First-principles data

With DD-PBE0 on HSE06 geometries, we obtain for a Fe interstitial defect in monoclinic hafnium(IV) oxide (space group #14) (charge +3, spin 3/2, about Ci symmetry, nucleus: Hf with 7 O at 2.04 to 2.29 Å, 3.8 Å from the atom with the most spin, mean of 2 alike) (remark: hardly checked against measurements for such a metal; the isotropic part lacks core polarization) an isotropic ¹⁷⁷Hf hyperfine coupling a of 1.22 MHz and an axial ¹⁷⁷Hf hyperfine coupling b (A∥ = a + 2b) of 0.15 MHz.